formula & system & functional & remark & effective Hubbard correlation energy U of the defect at charge +1 [eV] \\
\hline
C substituting for Si close to the interface between SiO2 and 4H-SiC(1-100) & 4H-SiC, 1.3 Å in from interface 2, bonding 3 C + 1 O & DFT-HSE06 & one site in one model; includes a wider rearrangement of the stack; its rebonding leaves an atom further out short of a bond; this method missed its lab check & 0.75 \\